First-principles data

Compound  Symmetry  Case  Theory  Result  experiment
Al2InSb3  P3m1, no. 156  +1% uniaxial strain along [0001], other dimensions held  PBE+D3  calculated VBM–CBM gap 0.48 eV  -
B2 AlRu  Pm-3m  -  SevenNet-l3i5 (machine-learned potential)  bulk modulus 208 GPa  bulk modulus 208 GPa